DFT results

At the optB88-vdW//rev-vdW-DF2 level, conversion of the ring species cyclo[C(CH3)CCCHCH(O)]* to cyclo[C(CH2)CCCHCH(O)]* with release of H* onto Ir(100) (remark: the same calculation in rev-vdW-DF2 missed its lab check) shows a reaction barrier measured from the adsorbed reactant of 0.82 eV.